Computed values

RbClF in I4/mmm was studied in HSE06, where its formation energy equals -1.86 eV/atom.

The (11-20) surface of MnMoP2 in P63/mmc (6.4 Å film) was studied in PBEsol, where its work function equals 4.71 eV.

Va_{Cs}⁰ (9-fold site) in Cs₃SnPSe₇ in P-1 (24-atom supercell, referenced to the pure elements) was studied in HSE06 (remark: doubtful: it includes the strain energy of another functional's geometry), where its formation energy equals 3.70 eV.

The (110) surface of FeSi in Pm-3m (17.4 Å film) was studied in r²SCAN, where its work function equals 4.97 eV.

Within r²SCAN, Va_{Te}⁰ (site 5 of 8) in ordered Cd₀.₃₇₅Hg₀.₆₂₅Te in Cm (32-atom supercell, referenced to the pure elements) is found to have a formation energy of 1.83 eV.

Within r²SCAN, ordered PbTe₀.₂₅Se₀.₇₅ in C2/m (remark: doubtful: the cell and its end members may not have kept one structure) is found to have an energy of mixing from PbTe and PbSe in the Cmcm structure of 14.99 meV/atom.

A two-dimensional crystal of CoO₈Cl₂ was studied in r²SCAN, where its calculated widest gap near the Fermi level equals 1.850 eV and its calculated gap between filled and empty levels equals 1.850 eV.

Ta₄NbW(110) surface in P4/mmm (thickness t = 4.6 Å) was studied in LDA, where its calculated band gap equals 0.00 eV.

Within LDA, BiRhBr₆ in C2 is found to have a volume of 28.6 Å³/atom.

Within HSE06, Zn₃Si₂GeP₆ in C2 is found to have an electron effective mass of 0.22 m_e.

Within evGW0@r2SCAN, As_{N} in RuCd₂C₆N₆ in P-31m (16.7% As-doped) is found to have a calculated widest gap near the Fermi level of 4.556 eV and a calculated gap between filled and empty levels of 4.556 eV.

Bi substituting for Ti (8-fold site) in Ti5Sn3 in P63/mcm (1 in 20) was studied in TM, where its density of states within about 0.4 eV of the Fermi level equals 0.933 states/eV per atom.

The (11-20) surface of RbHS in R3m (15.5 Å film) was studied in HSE06, where its electron affinity equals 1.38 eV.

CaZnIn₄(110) surface in Cmcm (thickness t = 4.3 Å) was studied in PBEsol, where its density of states within about 0.2 eV of the Fermi level equals 0.530 states/eV per atom.

Zn_{Ca}⁰ (site 1 of 2) in Ca₃ZnO₄ in Pmn2₁ (32-atom supercell, referenced to the pure elements) was studied in r²SCAN, where its formation energy equals 3.37 eV.

A neutral N vacancy (site 3 of 8) in Ti3Mo4RuN8 in Cm (32-atom cell, from the pure elements) was studied in HSE06 (remark: doubtful: it includes the strain energy of another functional's geometry), where its formation energy equals 2.09 eV.

ordered Hf₂Sn₀.₅Ge₀.₅ in P4/mcc was studied in optPBE-vdW (remark: doubtful: it includes the strain energy of another functional's geometry), where its formation energy equals -0.42 eV/atom.

Within HSE06, YLuBi₂O₈ in C2 is found to have a shear modulus (Hill average) of 48.80 GPa, a Young's modulus (Hill average) of 131.4 GPa, a Poisson's ratio (Hill average) of 0.347, a longitudinal speed of sound in a polycrystal of 4.889 km/s, a transverse speed of sound in a polycrystal of 2.369 km/s and an elastic Debye temperature of 338.1 K.

Within WC, vanadium incorporated on the tantalum sublattice (site 2 of 3) in Ta₅Nb₂C₇ in R-3m (20% V-doped) is found to have a density of states within about 0.4 eV of the Fermi level of 0.368 states/eV per atom.

Within PBEsol, Mg5La2Y in I4/mmm (remark: without LO-TO splitting) is found to have a highest zone-center phonon of 227 cm-1.

Within PBEsol, Va_{Cu}⁰ in SrCuAs in I4₁md (54-atom supercell) is found to have a density of states within about 0.4 eV of the Fermi level of 0.274 states/eV per atom.

The (101) surface of Sr5AgZn4 in P4/mmm (14.9 Å film) was studied in HISS (remark: doubtful: it includes the strain energy of another functional's geometry), where its surface energy equals 0.67 J/m2.

Ca₂NH(001) surface in Fd-3m (thickness t = 12.5 Å) was studied in r²SCAN, where its electron affinity equals 1.26 eV.

Va_{Te}⁰ (next to 3 Cd and 1 Hg) in ordered Cd₀.₅Hg₀.₅S₀.₅Te₀.₅ in R3m (32-atom supercell, referenced to the pure elements) was studied in LDA (remark: doubtful: it includes the strain energy of another functional's geometry), where its formation energy equals 2.13 eV.